Relaxed structures from a DFT study of these cases:
- N on O's site with added H near the interface of amorphous Al2O3 on amorphous In3GaZn2O8
- N on O's site near the interface of amorphous Al2O3 on amorphous In3GaZn2O8

They can include metastable forms and reference structures, such as a clean host or a free molecule. Learned potentials proposed many of the starting structures, and made any amorphous part.

A periodic cell (Al52Ga10HIn30NO157Zn20), relaxed in r2SCAN:
271
Lattice="11 0 0 0 11 0 0 0 26.1985" pbc="T T T"
O 7.536 9.477 0.244
O 0.329 10.069 0.206
In 8.228 3.52 0.4
In 2.546 3.745 0.643
O 5.534 7.164 0.618
Zn 6.941 0.242 0.816
Zn 3.597 0.34 0.776
O 9.222 5.183 1
Ga 5.721 5.273 1.042
O 5.966 3.194 1.149
In 3.461 7.458 1.1
In 9.392 9.114 1.08
O 1.313 7.736 1.157
O 3.845 5.221 1.412
In 0.084 6.034 1.418
Zn 0.037 2.417 1.63
O 9.169 2.24 1.707
O 3.266 9.676 1.734
O 3.284 2.039 1.908
Zn 1.332 9.725 1.957
O 1.031 3.974 2.268
O 5.843 0.114 2.424
O 9.438 7.494 2.4
O 0.855 0.789 2.566
O 8.845 10.529 2.564
O 6.524 5.637 2.742
Zn 8.455 5.729 2.708
In 5.319 2.122 2.791
O 3.936 7.267 3.16
Zn 4.116 5.197 3.415
Ga 10.312 0.095 3.516
Ga 2.331 1.546 3.467
Zn 8.859 2.74 3.529
O 0.563 6.514 3.605
O 0.233 9.442 3.623
In 4.282 9.464 3.561
O 7.151 1.978 3.927
O 9.436 4.514 4.009
Ga 10.189 7.738 4.11
In 7.261 10.712 4.143
O 4.702 3.535 4.196
O 6.15 8.935 4.207
O 3.557 0.387 4.26
In 0.641 4.439 4.312
Zn 2.305 7.129 4.279
O 10.037 1.52 4.596
In 6.415 6.896 4.552
O 2.644 5.296 4.813
O 1.766 2.585 4.879
O 8.537 7.142 5
O 2.931 8.732 5.2
Zn 1.167 9.503 5.37
O 8.858 10.181 5.55
In 6.308 2.891 5.615
O 6.854 5.006 5.658
O 10.844 8.104 5.889
Zn 4.316 0.503 6.034
O 6.355 0.507 5.978
In 8.957 5.003 6.059
In 3.138 3.897 6.18
O 5.129 6.918 6.225
O 0.106 4.858 6.302
In 9.156 1.06 6.468
Zn 1.168 1.606 6.516
O 4.51 2.377 6.596
O 8.12 2.967 6.737
In 8.881 8.424 6.826
O 1.16 10.676 6.852
Zn 0.386 6.58 7.061
In 3.88 8.256 7.09
Zn 5.859 5.491 7.287
O 10.601 2.04 7.487
O 9.36 6.443 7.649
O 4.309 10.287 7.575
O 2.114 2.852 7.727
O 1.775 7.78 7.853
O 7.155 8.739 7.939
O 4.164 4.723 8.033
In 6.431 10.765 7.99
Ga 0.921 9.492 8.21
O 8.355 0.566 8.373
In 3.99 2.544 8.677
In 7.764 2.789 8.836
O 10.161 9.184 8.776
O 5.941 1.723 8.912
O 6.813 4.846 8.889
In 0.364 3.066 9.078
Zn 8.621 5.617 9.241
O 4.386 8.005 9.187
O 9.419 3.871 9.695
Zn 2.256 7.541 9.797
O 1.806 9.658 9.831
In 3.962 10.078 9.842
O 3.288 1.03 9.908
In 6.554 8.146 9.858
In 4.777 5.251 9.994
In 9.259 0.106 10.173
O 6.088 10.186 10.172
O 10.859 1.362 10.331
O 1.803 3.882 10.335
Ga 10.122 8.094 10.325
O 8.485 7.218 10.4
Zn 1.533 0.498 10.591
O 0.498 6.961 10.61
O 4.585 3.29 10.692
Zn 5.911 1.651 10.906
O 7.928 1.691 10.861
O 3.178 6.361 11.026
O 6 6.495 11.121
Ga 2.945 2.94 11.544
O 9.827 9.54 11.521
In 9.192 2.991 11.826
In 1.366 5.409 11.829
O 3.762 9.502 11.972
Zn 7.844 6.432 12.143
O 2.048 1.488 12.192
In 4.49 7.459 12.289
O 10.834 4.003 12.384
O 7.928 4.565 12.585
O 5.319 1.214 12.675
O 6.256 8.534 12.693
Zn 5.542 10.325 12.749
O 2.881 4.24 12.84
O 9.966 1.394 13.253
Ga 9.905 8.989 13.299
Ga 0.778 1.497 13.494
O 8.707 7.58 13.511
In 2.498 9.434 13.65
O 0.609 8.461 13.802
O 0.799 5.748 13.954
O 3.413 7.517 14.014
Al 10.917 4.267 14.105
Ga 5.877 2.053 14.186
O 5.659 3.899 14.224
Al 7.508 4.233 14.268
Zn 3.846 4.534 14.369
N 1.675 0.161 14.522
O 7.681 2.431 14.453
H 2.538 0.722 14.553
In 7.11 8.495 14.594
O 0.899 2.933 14.679
O 6.338 10.452 14.661
O 9.438 9.961 14.831
O 9.412 4.517 14.992
Al 0.717 7.122 14.967
In 9.113 1.093 15.193
O 7.258 5.717 15.348
O 3.07 9.338 15.795
O 5.212 1.565 15.909
O 4.043 5.763 15.933
Al 8.956 5.97 15.945
O 10.183 7.269 15.889
Al 3.63 7.615 15.878
O 5.606 7.681 15.96
O 1.901 6.849 16.211
Al 6.126 0.06 16.279
O 2.994 3.516 16.256
Al 9.754 8.984 16.319
Al 1.861 10.522 16.337
Al 1.194 2.642 16.421
Al 5.763 5.857 16.407
O 10.37 2.073 16.646
O 8.06 8.503 16.623
Al 2.361 5.173 16.713
O 7.804 0.408 16.783
O 2.014 1.175 16.946
O 0.286 9.743 16.939
Al 4.525 2.869 16.95
O 0.643 4.287 17.054
O 5.73 4.176 17.218
Al 9.77 3.57 17.409
O 5.479 9.856 17.399
O 8.876 5.152 17.516
Al 6.524 8.289 17.496
O 8.029 2.881 17.832
O 3.844 7.739 17.892
O 6.617 6.415 17.968
Al 7.256 4.453 18.116
O 2.572 10.277 18.235
Al 7.896 1.226 18.346
Al 4.064 9.405 18.342
O 4.193 2.053 18.46
O 2.534 5.3 18.466
Al 0.812 9.639 18.693
Al 2.521 1.174 18.75
O 1.419 2.595 18.924
Al 2.686 6.964 18.969
Al 1.091 4.378 19.109
O 6.449 0.62 19.172
O 10.166 3.498 19.199
O 1.306 8.013 19.162
O 6.803 8.564 19.251
O 10.127 9.107 19.277
O 9.308 0.895 19.37
O 0.013 5.765 19.44
O 0.757 0.218 19.596
Al 10.862 1.87 19.585
Al 7.188 6.831 19.695
O 7.478 4.76 19.872
Al 10.641 7.45 19.91
Al 5.058 1.571 19.973
Al 9.41 5.053 19.966
O 8.899 6.826 20.043
O 4.503 9.386 20.141
Al 6.351 10.02 20.291
Al 9.455 10.368 20.274
O 3.336 0.911 20.417
O 3.391 6.805 20.574
O 1.789 4.359 20.941
O 5.897 6.418 20.865
O 5.888 2.863 20.97
O 7.943 10.232 21.075
O 0.382 1.915 21.329
Al 6.105 4.664 21.319
Al 4.795 7.795 21.3
O 5.545 0.392 21.394
Al 0.914 0.203 21.496
Al 3.766 10.505 21.491
O 9.814 4.65 21.643
O 0.134 7.437 21.623
O 2.048 9.845 21.56
Al 2.911 5.527 21.679
O 10.375 10.408 21.759
O 6.136 8.809 21.973
Al 1.334 3.116 22.108
O 4.332 4.593 22.214
Al 6.478 1.704 22.303
Al 1.67 8.175 22.402
Al 0.089 5.77 22.541
O 3.596 8.3 22.59
O 8.139 2.3 22.691
Al 7.522 9.59 22.663
O 7.151 4.87 22.827
O 1.861 6.333 22.845
O 2.729 2.421 23.009
Al 8.785 4.099 22.979
O 3.952 10.928 23.304
O 0.613 4.067 23.356
O 0.986 0.421 23.455
Al 4.109 3.41 23.516
O 8.934 8.903 23.487
Al 10.404 10 23.454
O 7.003 0.096 23.577
O 5.555 2.398 23.689
O 9.787 5.895 23.78
Al 2.622 0.87 23.893
O 0.702 8.811 23.868
O 4.957 6.439 24.08
Al 6.505 5.765 24.235
Al 4.1 7.912 24.216
Al 8.502 1.5 24.262
Al 9.2 7.38 24.433
Al 5.382 10.804 24.356
O 9.795 0.326 24.582
O 9.304 3.363 24.604
O 5.345 9.1 24.821
O 7.506 7.112 24.852
Al 0.029 3.861 24.981
O 3.972 3.391 25.298
O 2.775 8.055 25.349
Al 0.5 0.613 25.369
O 2.32 0.632 25.571
Al 5.65 2.587 25.594
O 6.55 4.603 25.57
Al 0.98 8.409 25.628
O 7.425 1.786 25.657
O 5.156 0.766 25.833
O 10.223 7.77 25.808
Al 6.507 8.215 25.833
O 0.424 2.338 25.867
O 0.99 4.964 25.974

A periodic cell (Al52Ga10HIn30NO157Zn20, charge +1, net moment 1 μB), relaxed in r2SCAN:
271
Lattice="11 0 0 0 11 0 0 0 26.1985" pbc="T T T"
O 7.535 9.492 0.24
O 0.311 10.085 0.211
In 8.216 3.523 0.427
O 5.526 7.186 0.621
In 2.555 3.751 0.66
Zn 6.926 0.25 0.807
Zn 3.582 0.344 0.767
O 9.233 5.179 1.001
Ga 5.725 5.297 1.047
In 3.448 7.465 1.091
O 1.298 7.75 1.146
In 9.386 9.114 1.084
O 5.978 3.192 1.154
O 3.853 5.226 1.422
In 0.091 6.036 1.415
Zn 0.039 2.407 1.636
O 9.171 2.231 1.717
O 3.264 9.679 1.73
O 3.289 2.029 1.918
Zn 1.328 9.726 1.959
O 1.04 3.963 2.265
O 5.853 0.106 2.43
O 9.453 7.49 2.401
O 0.86 0.786 2.584
O 8.862 10.511 2.596
O 6.537 5.645 2.745
Zn 8.473 5.719 2.714
In 5.331 2.117 2.796
O 3.93 7.271 3.152
Zn 4.134 5.195 3.426
Ga 10.328 0.085 3.543
Ga 2.346 1.528 3.483
Zn 8.874 2.712 3.548
In 4.296 9.451 3.55
O 0.577 6.501 3.6
O 0.252 9.433 3.642
O 7.16 1.958 3.942
O 9.451 4.494 4.008
Ga 10.211 7.73 4.113
O 4.714 3.526 4.21
O 6.16 8.928 4.222
In 7.28 10.697 4.157
O 3.566 0.361 4.276
In 0.656 4.427 4.306
Zn 2.315 7.119 4.282
O 10.041 1.497 4.64
In 6.449 6.89 4.561
O 2.656 5.284 4.821
O 1.773 2.563 4.9
O 8.567 7.125 5.011
O 2.955 8.71 5.218
Zn 1.197 9.495 5.378
In 6.319 2.861 5.632
O 8.868 10.16 5.594
O 6.883 4.972 5.658
O 10.883 8.076 5.896
Zn 4.34 0.457 6.043
O 6.384 0.495 6.009
In 8.978 4.973 6.058
In 3.142 3.868 6.177
O 5.159 6.883 6.226
O 0.125 4.816 6.304
In 9.164 1.026 6.518
Zn 1.171 1.594 6.545
O 4.504 2.337 6.595
O 8.133 2.935 6.773
In 8.925 8.393 6.848
O 1.197 10.655 6.875
Zn 0.41 6.54 7.054
In 3.899 8.207 7.092
Zn 5.887 5.454 7.279
O 10.611 1.996 7.549
O 4.345 10.241 7.594
O 9.379 6.394 7.658
O 2.116 2.847 7.772
O 1.805 7.718 7.877
O 7.177 8.717 7.93
O 4.183 4.689 8.023
In 6.478 10.743 8.009
Ga 0.942 9.436 8.201
O 8.395 0.549 8.47
In 4.006 2.508 8.669
O 10.201 9.084 8.749
O 5.952 1.696 8.916
In 7.77 2.782 8.864
O 6.83 4.822 8.899
In 0.36 3.04 9.12
O 4.413 7.931 9.193
Zn 8.632 5.604 9.255
O 9.427 3.869 9.806
Zn 2.229 7.461 9.822
In 6.572 8.113 9.828
O 1.831 9.608 9.83
In 3.983 10.027 9.807
O 3.337 1.006 9.955
In 4.774 5.254 9.966
O 6.102 10.15 10.194
In 9.25 0.18 10.325
Ga 10.134 8.069 10.327
O 10.923 1.357 10.436
O 8.491 7.206 10.413
O 1.727 3.826 10.463
Zn 1.579 0.43 10.588
O 4.585 3.293 10.688
O 0.483 6.906 10.69
Zn 5.871 1.612 10.897
O 7.884 1.752 10.906
O 3.161 6.291 11.058
O 6.011 6.467 11.11
O 9.832 9.526 11.514
Ga 2.991 2.887 11.56
In 9.05 3.102 11.921
In 1.336 5.345 11.931
O 3.792 9.464 11.932
O 2.08 1.417 12.24
Zn 7.811 6.529 12.182
In 4.509 7.418 12.263
O 5.311 1.191 12.679
O 10.861 3.734 12.685
O 7.965 4.686 12.717
O 6.265 8.491 12.71
Zn 5.562 10.296 12.717
O 2.837 4.138 12.911
Ga 0.546 1.941 13.032
O 9.878 1.217 13.143
Ga 9.906 9.028 13.304
O 8.72 7.617 13.549
In 2.486 9.362 13.541
O 0.601 8.434 13.768
O 0.716 5.706 13.97
O 3.412 7.49 13.975
Ga 5.926 2.004 14.185
O 5.691 3.857 14.257
H 2.4 0.825 14.392
O 7.738 2.417 14.409
Al 7.509 4.233 14.362
Zn 3.881 4.455 14.386
N 1.76 0.041 14.529
Al 0.02 4.205 14.54
In 7.11 8.505 14.611
O 0.885 2.647 14.707
O 6.355 10.463 14.651
O 9.459 9.954 14.865
Al 0.688 7.119 14.951
In 9.193 1.077 15.175
O 9.361 4.431 15.219
O 7.245 5.728 15.403
O 3.095 9.371 15.72
Al 3.63 7.615 15.829
O 5.257 1.571 15.922
O 4.03 5.76 15.9
O 10.19 7.265 15.914
Al 8.912 6.029 16.04
O 5.593 7.688 15.956
O 3.008 3.503 16.25
O 1.914 6.896 16.157
Al 6.15 0.059 16.28
Al 9.761 8.979 16.345
Al 5.73 5.871 16.43
Al 1.891 10.484 16.381
Al 1.23 2.597 16.475
O 0.613 4.373 16.515
Al 2.332 5.184 16.624
O 8.07 8.45 16.636
O 10.373 2.062 16.726
O 7.834 0.408 16.768
O 2.073 1.132 16.926
Al 4.533 2.863 16.949
O 0.303 9.733 16.939
O 5.698 4.199 17.242
Al 9.679 3.614 17.285
O 5.483 9.852 17.389
Al 6.518 8.289 17.502
O 8.856 5.223 17.62
O 7.994 2.921 17.785
O 3.816 7.74 17.856
O 6.574 6.432 17.992
Al 7.215 4.484 18.148
O 2.583 10.24 18.217
Al 7.889 1.258 18.315
Al 4.08 9.39 18.346
O 2.408 5.309 18.387
O 4.185 2.062 18.46
Al 2.517 1.181 18.73
O 1.403 2.681 18.695
Al 0.813 9.656 18.696
Al 2.646 6.964 18.928
O 6.446 0.649 19.149
O 10.202 3.564 19.087
O 1.283 8.027 19.16
O 9.299 0.937 19.346
Al 1.104 4.404 19.252
O 6.789 8.586 19.252
O 10.123 9.159 19.275
O 0.797 0.292 19.502
Al 10.851 1.907 19.452
O 0.029 5.797 19.479
Al 7.171 6.858 19.714
O 7.461 4.776 19.891
Al 9.393 5.085 19.907
Al 10.621 7.492 19.919
Al 5.054 1.598 19.971
O 8.889 6.86 20.015
O 4.487 9.4 20.133
Al 6.336 10.045 20.288
Al 9.423 10.416 20.262
O 3.3 0.948 20.41
O 3.386 6.79 20.521
O 1.841 4.333 20.938
O 5.886 6.437 20.879
O 5.88 2.879 20.977
O 7.923 10.267 21.071
O 0.421 1.982 21.2
Al 6.099 4.679 21.336
Al 4.775 7.811 21.284
Al 0.926 0.265 21.444
O 5.52 0.413 21.368
O 2.03 9.87 21.515
Al 3.749 10.536 21.473
O 9.803 4.673 21.596
O 0.089 7.496 21.633
Al 2.921 5.552 21.68
O 10.38 10.48 21.714
O 6.115 8.834 21.955
Al 1.325 3.119 22.125
O 4.332 4.619 22.224
Al 6.478 1.711 22.316
Al 1.645 8.211 22.388
Al 0.047 5.804 22.516
O 3.566 8.29 22.57
O 8.139 2.329 22.688
Al 7.497 9.615 22.657
O 7.142 4.892 22.836
O 1.819 6.347 22.799
O 2.731 2.462 23.02
Al 8.79 4.148 22.971
O 0.571 4.083 23.339
O 3.934 10.941 23.284
O 0.983 0.502 23.386
Al 10.394 10.043 23.408
O 6.962 0.115 23.548
Al 4.113 3.439 23.531
O 8.929 8.938 23.454
O 5.55 2.418 23.692
O 9.734 5.917 23.738
Al 2.614 0.896 23.876
O 0.703 8.878 23.854
O 4.939 6.45 24.087
Al 6.494 5.786 24.244
Al 4.083 7.924 24.207
Al 8.538 1.575 24.268
Al 5.361 10.819 24.347
Al 9.179 7.414 24.408
O 9.803 0.357 24.555
O 9.304 3.384 24.605
O 7.488 7.148 24.837
O 5.326 9.115 24.812
Al 0.034 3.861 24.985
O 3.974 3.401 25.312
O 2.754 8.06 25.335
Al 0.491 0.619 25.366
O 2.306 0.611 25.545
O 7.428 1.797 25.65
Al 5.65 2.592 25.598
O 6.551 4.631 25.586
Al 0.965 8.435 25.617
O 5.147 0.775 25.829
O 10.214 7.789 25.777
Al 6.491 8.239 25.832
O 0.423 2.339 25.867
O 0.997 4.965 25.969

A periodic cell (Al52Ga10HIn30NO157Zn20, charge +1, net moment 1 μB), relaxed in r2SCAN:
271
Lattice="11 0 0 0 11 0 0 0 26.1985" pbc="T T T"
O 0.336 10.056 0.222
O 7.541 9.459 0.261
In 8.251 3.5 0.401
In 2.555 3.726 0.653
O 5.55 7.148 0.652
Zn 6.934 0.228 0.797
Zn 3.604 0.319 0.775
O 9.228 5.163 1.029
Ga 5.731 5.251 1.058
In 3.472 7.436 1.111
In 9.404 9.107 1.078
O 5.973 3.179 1.167
O 1.323 7.721 1.177
O 3.852 5.202 1.432
In 0.085 6.025 1.417
Zn 0.056 2.392 1.639
O 9.187 2.224 1.724
O 3.272 9.662 1.747
O 3.295 2.015 1.923
Zn 1.336 9.706 1.967
O 1.053 3.939 2.294
O 5.862 0.092 2.428
O 9.433 7.488 2.409
O 0.866 0.768 2.605
O 8.867 10.519 2.573
Zn 8.458 5.717 2.722
In 5.326 2.102 2.798
O 6.527 5.611 2.771
O 3.938 7.246 3.185
Zn 4.101 5.17 3.428
Ga 10.325 0.069 3.546
Ga 2.351 1.525 3.482
Zn 8.877 2.717 3.536
O 0.558 6.487 3.62
O 0.242 9.414 3.641
In 4.273 9.444 3.569
O 7.161 1.964 3.938
O 9.448 4.49 4.031
Ga 10.188 7.723 4.109
In 7.267 10.672 4.101
O 4.691 3.51 4.221
O 3.607 0.386 4.275
In 0.643 4.418 4.324
Zn 2.299 7.109 4.285
O 6.126 8.928 4.267
O 10.046 1.49 4.649
In 6.398 6.876 4.552
O 2.631 5.273 4.843
O 1.77 2.55 4.908
O 8.531 7.101 5.005
O 2.913 8.726 5.211
Zn 1.149 9.477 5.396
O 8.876 10.107 5.499
In 6.322 2.891 5.616
O 6.85 4.98 5.681
O 10.847 8.053 5.896
Zn 4.391 0.478 6.032
O 6.478 0.524 6.021
In 8.952 5.008 6.056
In 3.154 3.848 6.176
O 5.111 6.871 6.223
In 9.016 0.988 6.416
O 0.11 4.779 6.357
Zn 1.139 1.578 6.509
O 4.534 2.341 6.616
O 8.164 2.964 6.746
In 8.888 8.386 6.823
O 1.043 10.681 6.864
Zn 0.392 6.54 7.073
In 3.884 8.235 7.078
Zn 5.853 5.469 7.304
O 10.52 2.107 7.453
O 4.345 10.263 7.559
O 2.093 2.786 7.746
O 9.371 6.413 7.659
O 1.771 7.767 7.85
O 7.162 8.713 7.917
O 4.157 4.675 8.04
In 6.452 10.741 8.026
Ga 0.905 9.474 8.226
O 8.39 0.553 8.375
In 4.012 2.514 8.688
In 7.786 2.784 8.847
O 10.153 9.153 8.785
O 5.977 1.711 8.93
O 6.825 4.827 8.894
In 0.403 3.174 9.09
O 4.403 7.962 9.162
Zn 8.627 5.606 9.259
O 9.45 3.86 9.704
Zn 2.251 7.52 9.792
In 6.569 8.102 9.827
O 1.842 9.627 9.817
In 4.001 10.013 9.85
O 3.395 0.981 9.931
O 10.99 1.224 9.902
In 4.754 5.246 9.999
In 9.291 0.103 10.186
O 6.127 10.143 10.168
O 1.841 3.938 10.341
Ga 10.124 8.085 10.341
O 8.491 7.209 10.408
Zn 1.616 0.485 10.527
O 0.495 6.945 10.608
O 4.587 3.283 10.698
Zn 5.91 1.616 10.907
O 7.975 1.687 10.858
O 3.178 6.368 11.04
O 5.994 6.486 11.107
O 9.86 9.552 11.524
Ga 2.954 2.969 11.562
In 9.111 3.035 11.913
In 1.367 5.432 11.862
O 3.794 9.486 11.979
O 1.959 1.53 12.104
Zn 7.819 6.49 12.171
In 4.507 7.438 12.312
O 10.82 3.997 12.376
O 7.88 4.614 12.59
O 5.336 1.196 12.673
O 6.277 8.495 12.719
Zn 5.561 10.298 12.776
O 2.882 4.244 12.866
O 9.97 1.366 13.197
Ga 9.923 9.009 13.314
Ga 0.775 1.487 13.49
O 8.731 7.602 13.52
In 2.517 9.42 13.654
O 0.624 8.463 13.804
O 0.792 5.753 13.955
O 3.417 7.5 14.024
Al 10.915 4.269 14.103
Ga 5.891 2.049 14.182
O 5.66 3.892 14.241
Al 7.494 4.257 14.279
O 7.709 2.44 14.382
Zn 3.846 4.523 14.407
N 1.71 0.172 14.496
H 2.57 0.735 14.538
In 7.125 8.486 14.624
O 0.895 2.927 14.663
O 6.352 10.448 14.664
O 9.461 9.978 14.844
O 9.399 4.53 14.962
Al 0.72 7.126 14.976
In 9.113 1.097 15.183
O 7.258 5.738 15.353
O 3.077 9.338 15.786
O 5.228 1.568 15.901
Al 8.964 5.97 15.947
O 10.185 7.275 15.894
Al 3.635 7.614 15.895
O 4.05 5.767 15.954
O 5.611 7.688 15.978
O 3.004 3.519 16.243
O 1.904 6.847 16.215
Al 6.132 0.058 16.285
Al 9.765 8.992 16.336
Al 1.876 10.526 16.334
Al 1.195 2.643 16.411
Al 5.769 5.867 16.429
O 10.368 2.08 16.626
O 8.068 8.52 16.636
Al 2.36 5.173 16.725
O 7.808 0.423 16.776
O 2.018 1.18 16.937
Al 4.538 2.873 16.948
O 0.304 9.746 16.937
O 0.648 4.284 17.041
O 5.746 4.178 17.22
Al 9.779 3.564 17.427
O 5.486 9.859 17.409
O 8.886 5.144 17.508
Al 6.534 8.294 17.514
O 8.04 2.878 17.843
O 3.846 7.743 17.899
O 6.631 6.418 17.981
Al 7.269 4.452 18.127
O 2.585 10.283 18.228
Al 7.906 1.222 18.351
Al 4.074 9.407 18.358
O 4.205 2.052 18.453
O 2.538 5.297 18.474
Al 2.533 1.175 18.748
Al 0.825 9.637 18.693
O 1.426 2.591 18.924
Al 2.695 6.96 18.98
Al 1.105 4.373 19.133
O 6.461 0.617 19.178
O 10.178 3.493 19.21
O 1.318 8.013 19.169
O 6.813 8.565 19.265
O 10.136 9.102 19.27
O 9.322 0.886 19.37
O 0.023 5.759 19.449
O 0.771 0.212 19.602
Al 10.875 1.862 19.598
Al 7.202 6.83 19.71
O 7.493 4.761 19.88
Al 10.654 7.448 19.918
Al 5.07 1.573 19.972
Al 9.421 5.05 19.986
O 8.913 6.825 20.057
O 4.513 9.386 20.153
Al 6.362 10.021 20.306
Al 9.466 10.358 20.277
O 3.352 0.912 20.412
O 3.403 6.799 20.581
O 5.91 6.418 20.881
O 5.896 2.867 20.972
O 1.803 4.349 20.951
O 7.956 10.228 21.086
O 0.396 1.905 21.338
Al 6.115 4.665 21.332
Al 4.803 7.794 21.311
O 5.558 0.396 21.403
Al 0.925 0.193 21.504
Al 3.78 10.515 21.494
O 0.148 7.432 21.632
O 2.068 9.843 21.573
O 9.827 4.64 21.658
Al 2.922 5.522 21.69
O 10.389 10.391 21.762
O 6.142 8.812 21.987
Al 1.348 3.106 22.119
O 4.343 4.591 22.23
Al 6.483 1.714 22.305
Al 1.685 8.166 22.413
Al 0.101 5.762 22.553
O 3.605 8.276 22.607
O 8.147 2.289 22.702
Al 7.537 9.579 22.672
O 7.163 4.859 22.84
O 1.869 6.322 22.857
O 2.743 2.409 23.019
Al 8.797 4.086 22.993
O 3.966 10.918 23.311
O 0.628 4.055 23.369
O 0.993 0.412 23.465
Al 4.117 3.404 23.528
O 8.946 8.886 23.497
Al 10.415 9.983 23.458
O 7.022 0.082 23.597
O 5.566 2.395 23.699
O 9.8 5.882 23.794
Al 2.632 0.856 23.9
O 0.716 8.802 23.881
O 4.968 6.421 24.123
Al 4.109 7.893 24.232
Al 8.492 1.46 24.263
Al 6.518 5.747 24.253
Al 9.211 7.366 24.444
Al 5.393 10.786 24.362
O 9.801 0.304 24.591
O 9.316 3.352 24.619
O 5.351 9.084 24.84
O 7.518 7.093 24.873
Al 0.041 3.843 24.989
O 3.981 3.378 25.313
Al 0.507 0.597 25.371
O 2.784 8.037 25.368
O 2.328 0.611 25.578
Al 5.662 2.581 25.603
O 6.563 4.581 25.588
Al 0.993 8.395 25.639
O 7.434 1.771 25.67
O 5.166 0.753 25.84
O 10.238 7.75 25.823
Al 6.513 8.194 25.848
O 0.437 2.32 25.88
O 0.995 4.943 25.995
